DFT results

Compound	System	Method	Remark	E_seg relative to a substitutional site in bulk MoSi2 (negative if bound) [eV]
substitutional Mn on Si sites at the (112)[1-10] symmetric tilt grain boundary of C11b-MoSi2	substituting for Si 2.8 Å from the boundary plane, one solute atom per 0.82 nm²	DFT (r2SCAN)	not checked against measurements	-0.35